formula  case  functional  remark  reaction energy of the ligand's uptake [eV]
HfF4(-111)  reaction Hf* + F* + SiCl4(g) → HfCl* + SiFCl3(g) at a top Hf atom (originally bonded to 6 F), 1.78 nm² cell  r²SCAN+rVV10  not checked against measurements  -0.32
(11-20)-oriented α-AlF3  reaction Al* + F* + HCOOH(g) → Al(HCOO)* + HF(g) at a top Al atom (originally bonded to 5 F), 1.39 nm² surface cell  ωB97M-V//r²SCAN+rVV10  not checked against measurements  -0.93
MgF2(110)  reaction Mg* + F* + H(Me2amd)(g) → Mg(Me2amd)* + HF(g) (Me2amd = N,N'-dimethylacetamidinate) at a top Mg atom (originally bonded to 5 F), 1.58 nm² cell  rev-vdW-DF2//r²SCAN+rVV10  not checked against measurements  0.47
fluorinated monoclinic ZrO2(-111), with 18.0 F per nm²  reaction Zr(SCH3)* + F* + CH3SH(g) → Zr(SCH3)2* + HF(g) at a top Zr atom (originally bonded to 6 F; already out on the surface, 6.4 Å from its lattice site), in a rebuilt form of the surface, 1.33 nm² cell  HSE06-D3(BJ)//r²SCAN+rVV10  not checked against measurements; a state may be metastable; includes a rearrangement of the surface; the surface has many rebuilt forms, and lower ones may exist; the surface is metastable, as it has a lower form  -0.16
(001)-oriented SnF4 surface  reaction SnH2* + F* + H2(g) → SnH3* + HF(g) at a top Sn atom (originally bonded to 6 F), 1.65 nm² surface cell  r²SCAN+rVV10  not checked against measurements; a state may be metastable  1.25
(10-10)-oriented LaCl3 surface  reaction La(PEt3)* + PEt3(g) → La(PEt3)2* at a top La atom (originally bonded to 8 Cl), 1.96 nm² surface cell  HSE06-D3(BJ)//r²SCAN+rVV10  not checked against measurements; a state may be metastable  -0.52
fluorinated α-phase Al2O3(0001) with 10.2 F per square nanometre  reaction Al* + PEt3(g) → Al(PEt3)* at a top Al atom (originally bonded to 3 F and 3 O), with surface reconstruction, 1.37 nm² surface cell  RPBE//r²SCAN+rVV10  not checked against measurements; the surface has many rebuilt forms, and lower ones may exist  -0.92
HfF4(100) carrying one additional HfF4 formula unit  reaction Hf(Me2amd)* + F* + H(Me2amd)(g) → Hf(Me2amd)2* + HF(g) (Me2amd = N,N'-dimethylacetamidinate) at the added Hf atom (originally bonded to 6 F), 1.52 nm² surface cell  HSE06-D3(BJ)//r²SCAN+rVV10  not checked against measurements  -0.11
bare bixbyite In2O3(111)  reaction In* + CH3OH(g) → In(OCH3)* + H* (on O) at a top In atom (originally bonded to 5 O), 1.78 nm² cell  RPBE//r²SCAN+rVV10  not checked against measurements; a state may be metastable  -0.77
amorphous-state GaF3  reaction Ga(Me2amd)* + F* + H(Me2amd)(g) → Ga(Me2amd)2* + HF(g) (Me2amd = N,N'-dimethylacetamidinate) at a top Ga atom (originally bonded to 5 F), 1.39 nm² surface cell  rev-vdW-DF2//r²SCAN+rVV10  not checked against measurements; one site of one small amorphous model  -0.29
(111)-oriented BaF2 surface  reaction BaCl* + F* + SiCl4(g) → BaCl2* + SiFCl3(g) at a top Ba atom (originally bonded to 7 F), 1.48 nm² surface cell  RPBE//r²SCAN+rVV10  not checked against measurements  -0.50
adsorbate-free Y2O3(111) (bixbyite)  reaction Y(OCH3)2* + CH3OH(g) → Y(OCH3)3* + H* (on O) at a top Y atom (originally bonded to 5 O), 1.94 nm² surface cell  RPBE//r²SCAN+rVV10  not checked against measurements  -0.81
(10-14)-oriented FeCl2 surface  reaction Fe(hfac)* + Cl* + Hhfac(g) → Fe(hfac)2* + HCl(g) at a top Fe atom (originally bonded to 5 Cl), 1.50 nm² surface cell  RPBE//r²SCAN+rVV10  not checked against measurements; its electronic state is in doubt  1.23
(110)-oriented ZnF2 surface  reaction Zn(NMe3)* + NMe3(g) → Zn(NMe3)2* at a top Zn atom (originally bonded to 5 F), 1.65 nm² surface cell  r²SCAN+rVV10  not checked against measurements; a state may be metastable  0.34
clean anatase TiO2(101)  reaction Ti(acnac)2* + Hacnac(g) → Ti(acnac)3* + H* (on O) (acnac = 4-iminopent-2-en-2-olate) at a top Ti atom (originally bonded to 5 O), 1.55 nm² surface cell  r²SCAN+rVV10  not checked against measurements; a state may be metastable; crowded by its periodic images  -0.93
Ga2O3(010) (β phase, bare surface)  reaction Ga(acac)* + Hacac(g) → Ga(acac)2* + H* (on O) at a top Ga atom (originally bonded to 3 O), 1.37 nm² surface cell  HSE06-D3(BJ)//r²SCAN+rVV10  not checked against measurements; a state may be metastable; crowded by its periodic images; the surface is metastable, as it has a lower form  -2.23